Computed values

| crystal | space group | system | theory | remark | result | experimental value |
|---|---|---|---|---|---|---|
| anti-CdCl2-type Cs2O | R-3m | N substituting for O, 25% N | DFT-PBEsol | doubtful | largest single-site spin moment (m_max) 0.666 μ_B | - |
| SrSbSe3 | R-3 | 2D sheet, 2L | HSE06@PBE | - | calculated Eg (direct) 2.387 eV | - |
| Co3NiSi8 | Cmmm | neutral Co vacancy (V(Co)) (site 1 of 2), vs. pure elements, 24 atoms/cell | DFT (r2SCAN) | doubtful: it includes the strain energy of another functional's geometry | formation enthalpy 2.86 eV | - |
| HfSn2Se6 | C2/m | - | MACE-MPA-0+D3(BJ) (machine-learned potential) | - | bulk modulus 27 GPa | - |
| ordered Zr0.5Ti0.5Si (010) | Pmn21 | t_film = 6.7 Å | r²SCAN+SOC | - | E_vac − EF 2.58 eV | - |
| ordered CdSe0.25Te0.75 (010) | Cm | t_film = 4.6 Å | DFT-PBE | - | E_vac − E_CBM 3.49 eV | - |
| PbO | P4/nmm | 2D sheet, thickness 1 layer | r²SCAN+rVV10 | - | E_vac − E_CBM 1.73 eV | - |
| rock-salt BaTe | Fm-3m | (110) surface, 22.6 Å film | HSE06@PBE | - | E_vac − E_VBM 4.45 eV | BaTe (cubic, Fm-3m): ionisation energy 4.8 eV (298 K, photoelectric threshold) |
| Ti4C3N | R-3m | - | DFT (r2SCAN) | - | mean density of states in a window of roughly ±0.2 eV centred on EF 0.195 states/eV per atom | - |
| Mg2ZnCl6 | C2/m | sheet, 2 layers | HSE06@PBE | - | calculated VBM–CBM gap 6.37 eV | - |
| Pb3Sn2S2Se3 (11-20) | R-3m | t_film = 6.4 Å | SevenNet-0 (machine-learned potential) | - | surface energy per unit area 0.32 J m-2 | - |
| Hf2S (10-10) | P63/mmc | t_film = 8.8 Å | PET-OMat-S (machine-learned potential) | - | surface energy per unit area 1.86 J m-2 | - |
| ZnBi2Se4 | R-3m | 2D sheet, thickness 1 layer | PBEsol+D3 | - | E_vac − E_CBM 4.72 eV | - |
| CuAlSiSe4 | I-4 | neutral Cu on the Si site (Cu(Si)), vs. pure elements, 35 atoms/cell | PET-OMat-S (machine-learned potential) | - | formation enthalpy 2.00 eV | - |
| Zr2InN | P63/mmc | Hf-on-Zr substitution (Hf(Zr)), sublattice concentration 1/16 | DFT-PBEsol | - | mean density of states in a window of roughly ±0.4 eV centred on EF 0.395 states/eV per atom | - |
| ZrSnSe4 | Imma | neutral Se vacancy (V(Se)) (next to 2 Sn and 1 Zr), 24-atom simulation cell | DFT-PBE | - | mean density of states in a window of roughly ±0.4 eV centred on EF 0.244 states/eV per atom | - |